First-principles data

bond scission in CH2N* yielding CH2* + N* on hexagonal MoSi2(10-11) terminated by Si atoms
functional: rev-vdW-DF2
remark: not checked against measurements
energy of reaction with all species adsorbed separately: -0.13 eV

SiClCH3* → SiCH3* + Cl* on the Si-terminated C54-TiSi2(111) surface
functional: RPBE//rev-vdW-DF2
remark: not checked against measurements
energy of reaction with all species adsorbed separately: 0.22 eV

reaction Ru(EtCp)2* + O* → Ru(cyclo[C(CH2CH2)CHCHCHCH])(EtCp)* + OH* on Ru(10-11)
functional: optB88-vdW//rev-vdW-DF2
remark: this method puts whole depositions too far uphill
energy of reaction with all species adsorbed separately: -1.80 eV

dissociation of adsorbed AlCl2 into adsorbed AlCl and Cl on Rh(111)
functional: rev-vdW-DF2
remark: this method puts whole depositions too far uphill
energy of reaction with all species adsorbed separately: -0.22 eV